At the r2SCAN+rVV10 level, ThNiIn [P-62m] shows a density of 10.62 g/cm³, an energy above competing phases of -31 meV/atom, a cohesive energy of 5.16 eV/atom and a states at Fermi level of 0.49 per eV per atom.